compound & symmetry & system & theory & remark & result \\
\hline
InGa$_3$Al$_2$N$_6$ & P3m1, #156 & - & GGA-PBEsol & - & hole effective mass (harmonic mean over directions) 0.696 m_e \\
In2GeSiO7 & Cm & -1.5% uniaxial strain along [100] & GGA-PBEsol & - & hole effective mass (harmonic mean over directions) 2.071 m_e; E(ε) − E(0) 0.978 meV/atom; uniaxial normal stress (compression negative) -1.484 GPa \\
YSc$_2$InN$_4$ & Cmme, #67 & - & GGA-PBEsol & doubtful & hole effective mass (harmonic mean over directions) 0.326 m_e \\
Zn$_3$S$_2$Se & P3m1, #156 & (0001)-plane biaxial strain: +3% & r²SCAN & - & hole effective mass (harmonic mean over directions) 0.434 m_e; E(ε) − E(0) 16.11 meV/atom; mean in-plane stress (negative in compression) 4.120 GPa \\
ScHO$_2$ & Cmc2$_1$, #36 & 6 GPa & r2SCAN+D3(BJ) & doubtful & hole effective mass (harmonic mean over directions) 1.023 m_e \\
PbCd$_4$S$_5$ & C2/m, #12 & - & LDA & - & hole effective mass (harmonic mean over directions) 0.435 m_e \\
NaLaSn$_2$O$_6$ & Fm-3m, #225 & - & LDA & doubtful & hole effective mass (harmonic mean over directions) 1.144 m_e \\
Mg$_3$Cd$_2$Zn$_3$O$_8$ & P3m1, #156 & uniaxially strained by +1.5% along [1-100] & PBE+D3 & - & hole effective mass (harmonic mean over directions) 0.799 m_e \\
Ca$_2$BiTaO$_6$ & Pmm2, #25 & - & GGA-PBE & - & hole effective mass (harmonic mean over directions) 1.160 m_e \\
CuBiBr$_2$I$_2$ & P2/m, #10 & 4.5 GPa & PBE+D3(BJ) & doubtful & hole effective mass (harmonic mean over directions) 0.771 m_e \\
LiCuCl$_2$ & R-3m, #166 & - & LDA & - & hole effective mass (harmonic mean over directions) 1.704 m_e \\
sodium lanthanum titanate & Pmm2, #25 & 7.5 GPa & GGA-PBE & doubtful & hole effective mass (harmonic mean over directions) 1.161 m_e \\
Cu$_2$InGaO$_4$ & P2/m, #10 & - & LDA & doubtful & hole effective mass (harmonic mean over directions) 1.057 m_e \\
Mo$_4$SSe$_7$ & Pm, #6 & (001)-plane biaxial strain: -1.5% & PBE+D3(BJ) & - & hole effective mass (harmonic mean over directions) 1.050 m_e \\
yttrium orthoaluminate & R32, #155 & - & GGA-PBEsol & doubtful & hole effective mass (harmonic mean over directions) 1.971 m_e \\
Sn2HfS6 & P-3m1 & - & GGA-PBEsol & - & hole effective mass (harmonic mean over directions) 0.960 m_e \\
aluminum niobate & P-4m2, #115 & 10 GPa & optB86b-vdW & doubtful & hole effective mass (harmonic mean over directions) 1.097 m_e \\
lanthanum niobate & P-4m2, #115 & - & GGA-PBE & - & hole effective mass (harmonic mean over directions) 7.536 m_e \\
sodium bismuth titanate & C2/m, #12 & (100)-plane biaxial strain: -1% & GGA-PBE & doubtful & hole effective mass (harmonic mean over directions) 1.514 m_e \\
KI & Pm-3m & +0.8% biaxial strain in the (110) plane & GGA-PBEsol & doubtful & hole effective mass (harmonic mean over directions) 0.778 m_e \\
CdZnTe$_2$ & R3m, #160 & (0001)-plane biaxial strain: -2.4% & GGA-PBE & - & hole effective mass (harmonic mean over directions) 0.164 m_e; E(ε) − E(0) 9.492 meV/atom; mean in-plane stress (negative in compression) -1.885 GPa \\
GaScAl$_2$O$_6$ & R3, #146 & - & LDA & - & hole effective mass (harmonic mean over directions) 1.612 m_e \\
Cd4ZnS2Te3 & R3m & - & SCAN & - & hole effective mass (harmonic mean over directions) 0.197 m_e \\
LaLuSc$_2$O$_6$ & Pm, #6 & - & GGA-PBE & doubtful & hole effective mass (harmonic mean over directions) 1.399 m_e \\
Hf$_3$ZrO$_8$ & P-4m2, #115 & (001)-plane biaxial strain: -1.2% & LDA & - & hole effective mass (harmonic mean over directions) 1.084 m_e; E(ε) − E(0) 6.194 meV/atom; mean in-plane stress (negative in compression) -7.905 GPa \\
YSc4InN6 & C2/m & +2.4% biaxial strain in the (001) plane & GGA-PBEsol & - & hole effective mass (harmonic mean over directions) 0.462 m_e; E(ε) − E(0) 17.63 meV/atom; mean in-plane stress (negative in compression) 9.664 GPa \\
Ge$_5$SiN$_8$ & F-43m, #216 & - & GLLB-SC & doubtful & hole effective mass (harmonic mean over directions) 0.794 m_e \\
InGaAlAs$_3$ & Cm, #8 & - & PBE+D3 & - & hole effective mass (harmonic mean over directions) 0.077 m_e \\
zirconia & P4$_2$/nmc, #137 & - & GGA-PBE & doubtful & hole effective mass (harmonic mean over directions) 1.488 m_e \\
CuAlI4 & - & sheet, +1% biaxial strain in its plane & GGA-PBE & - & hole effective mass (harmonic mean over directions) 0.892 m_e; E(ε) − E(0) 1.170 meV/atom; mean in-plane 2D stress (positive = tensile) 0.389 N/m \\
In2GaAlO6 & P-6m2 & +1.6% uniaxial strain along [0001] & GGA-PBEsol & doubtful & hole effective mass (harmonic mean over directions) 1.911 m_e \\
Tl$_2$TeCl$_6$ & Fm-3m, #225 & uniaxially strained by -2% along [001] & GGA-PBEsol & - & hole effective mass (harmonic mean over directions) 2.499 m_e \\